DFT results

[harmonic transition-state theory on optB88-vdW//rev-vdW-DF2] reaction (CH3)2NNH2* → N(CH3)2* + NH2* on Ru(0001) precovered with 1.9 (EtCp) per nm², in-plane cell area 1.59 nm² (remark: the same calculation in rev-vdW-DF2 missed its lab check on clean surfaces' barriers; any barrier to entering the layer is left out; may be too fast, as any rise to the separated fragments isn't counted): log10 of the reaction probability per collision from the gas (300 °C, if the layer doesn't block it) = 0.0
[HSE06 hybrid DFT] an adatom of Au on the S face on free-standing monolayer WSSe (Janus 2H) (remark: such sites, shapes and spins missed their lab check): height of the Au atom above the sheet's outer atomic plane (charge 0) = 2.38 Å, Bader charge of the Au atom (charge 0) = -0.06 e, net spin moment (charge -1) = 0.0 μB, distance from the Au atom to its nearest neighbour, S (charge -1) = 2.87 Å, height of the Au atom above the sheet's outer atomic plane (charge -1) = 2.23 Å, Bader charge of the Au atom (charge -1) = -0.32 e
[r²SCAN+rVV10] clean Si(100)-p(2×2) with buckled dimers, band of the symmetric C-H stretch of CH3 bonded to C (4 modes per cell) at the reacting site after the step Hf(NEtMe)4 → Hf(NEtMe)3* + NEtMe*, in-plane cell area of 1.2 nm² (remark: the product may have lower forms): mean length of the stretching bonds = 1.094 Å, Cartesian force constant between the bond's two atoms (along the bond) = 29.5 eV/Å²
[HSE06 (partly with r²SCAN force constants) + T-matrix and Boltzmann transport] 4H-SiC (P63mc, hexagonal), vanadium incorporated on the C sublattice, polytype 4H, site C(k), defect charge +3, V off-site after relaxation, similar to interstitial + adjacent vacancy, free-carrier scattering excluded, 1E20 defects/cm3 (remark: the same calculation in r2SCAN missed its lab check on dopants that give free carriers; the defect's scattering is probably a little low; from a small supercell, whose images affect the defect strongly): mean phonon-defect scattering rate (2 THz) = 0.73 ns⁻¹, mean phonon-defect scattering rate (3 THz) = 6.6 ns⁻¹, mean phonon-defect scattering rate (4 THz) = 130 ns⁻¹, mean phonon-defect scattering rate (6 THz) = 140 ns⁻¹, mean phonon-defect scattering rate (8 THz) = 250 ns⁻¹, mean phonon-defect scattering rate (12 THz) = 220 ns⁻¹